Simulation summary

DFT-PBEsol predicts that chalcopyrite CdSnAs2 (I-42d) (-1% biaxial strain in the (100) plane) has a strain energy of 1.196 meV/atom and an average of the two in-plane principal stresses (tension taken as positive) of -0.691 GPa. DFT (LDA) gives Si7C (Pmm2, No. 25) (+2.4% [010] uniaxial strain, lateral dimensions fixed) a strain energy of 6.138 meV/atom and a σ_uniaxial (tensile > 0) of 4.814 GPa. MACE-MPA-0 (machine-learned potential) predicts that LaBiO2Se (P21/m) (-1.5% uniaxial strain along [001]) has a strain energy of 1.388 meV/atom and a σ_uniaxial (tensile > 0) of -1.392 GPa. PET-MAD-S 1.6 (machine-learned potential) gives Cu4Si (I4/m, No. 87) (+2.25% [001] uniaxial strain, lateral dimensions fixed) a strain energy of 3.043 meV/atom and a σ_uniaxial (tensile > 0) of 3.528 GPa. DFT-r2SCAN predicts that 2H-SiC (P63mc, No. 186) ([11-20], [1-100] shear strain component = +4.5%) has a strain energy of 13.94 meV/atom and a shearing stress (τ) of 9.591 GPa. r²SCAN+D4 predicts that rock-salt BaO (Fm-3m) (+1.2% biaxial strain in the (001) plane) has a strain energy of 2.354 meV/atom and an average of the two in-plane principal stresses (tension taken as positive) of 1.663 GPa. PET-OMat-S (machine-learned potential) gives Hf2Sn (Cmmm, No. 65) ((100) plane strained biaxially by +1%) a strain energy of 1.131 meV/atom and an average of the two in-plane principal stresses (tension taken as positive) of 0.923 GPa. rVV10 predicts that MgGeO3 (P21/m, No. 11) ((001) plane strained biaxially by +1.2%) has a strain energy of 2.571 meV/atom and an average of the two in-plane principal stresses (tension taken as positive) of 2.760 GPa. r²SCAN+D3(BJ)+SOC predicts that Sc3In3Ga2N8 (P2/m, No. 10) ((010) plane strained biaxially by +2.4%) has a strain energy of 16.65 meV/atom and an average of the two in-plane principal stresses (tension taken as positive) of 9.497 GPa. DFT-PBEsol gives tetragonal GeO2 ((110) plane strained biaxially by -0.75%) a strain energy of 2.193 meV/atom and an average of the two in-plane principal stresses (tension taken as positive) of -5.049 GPa. MACE-MPA-0 (machine-learned potential) predicts that Sr2P2O7 (C2/m, No. 12) ([001], [010] shear strain component = +2.25%) has a strain energy of 0.810 meV/atom and a shearing stress (τ) of 0.758 GPa. vdW-DF-C09 gives PbCO2Cl (C2/m, No. 12) ((010) plane strained biaxially by -2%) a strain energy of 4.774 meV/atom and an average of the two in-plane principal stresses (tension taken as positive) of -2.481 GPa.